Computed values

crystal  symmetry  case  method  remark  surface energy [J m-2]
CdZn2Ge3As2P4(105) slab  I-42d  -  r²SCAN  -  0.81
Sr6CoAl2Ta3O18(150) slab  Immm  spin-paired calculation  r2SCAN+rVV10  -  1.78
YCuSi2(061) slab  Cmcm  -  r2SCAN+rVV10  -  1.26
RhGa3(131) slab  Cmcm  -  r²SCAN  perhaps lowered by a distortion  1.16
half-Heusler LuPtSb(110) slab  -  -  r²SCAN  -  1.31
Rb4La2BiSbF16(010) slab  P1  same orientation, cut at a different position  r²SCAN  -  0.35
Pt7Ga(110) slab  Fm-3m  -  r²SCAN  -  1.82
ordered Sn0.75Ge0.25(110) slab  P-4m2  -  r²SCAN  -  0.68
HfZrO4  Cmmm  (010) surface  r²SCAN  -  1.18
half-Heusler zirconium nickel tin(210) slab  -  spin-paired calculation  r²SCAN  may be polar  2.12
Ca4YO5(001) slab  I4/m  -  r²SCAN  -  0.65
Ti3Nb2C3N2  P-3m1  (01-14) surface  r²SCAN  -  2.02
CaSn2S2(01-11) slab  P-3m1  -  r2SCAN+rVV10  -  0.47
MnOs2Al3Ge2(110) slab  P4/mmm  -  r²SCAN  -  1.55
CoFeO3(010) slab  Pnma  -  r2SCAN+U  may be polar  1.57
ZnHf2Zr3Ta2O16(4-11) slab  P-1  -  r²SCAN  -  1.23
Ni2Cu3Zn4Ga(001) slab  P4/mmm  spin-paired calculation  r²SCAN  -  1.56
Ag2NOF7(-112) slab  P1  -  r2SCAN+rVV10  -  0.25
PbPt2S3(101) slab  P4_12_12  -  r²SCAN  -  0.72
Fe2HfGe(110) slab  Fm-3m  spin-paired calculation  r2SCAN+rVV10  -  2.72
RbTlGa2Te3  P2/m  (131) surface  r2SCAN+rVV10  -  0.29
Cs2TlP7(110) slab  Cm  -  r2SCAN+rVV10  -  0.20
MgBr2·6H2O(010) slab  C2/m  -  r2SCAN+rVV10  -  0.25
Ca3Mg6Ge2Si3  P63/m  (11-23) surface  r²SCAN  -  0.92
TiNbRu2(111) slab  Fm-3m  -  GGA-PBEsol  -  2.64
Hf3Be2C4(210) slab  Pnnm  -  r²SCAN  -  2.36
molybdenum disulphide(0001) slab  P6_3/mmc  -  r2SCAN+rVV10  -  0.18
thallium monotelluride(111) slab  Fm-3m  -  r2SCAN+rVV10  -  0.44
ScWN3(10-14) slab  R3c  -  r²SCAN  -  1.54
ordered Ga0.4Al0.6(0001) slab  R-3m  -  r²SCAN  -  0.64
Pb2ThS4  I-42d  (001) surface  r²SCAN  -  0.40
SrCaAuBi(100) slab  P4/nmm  -  r²SCAN  -  0.55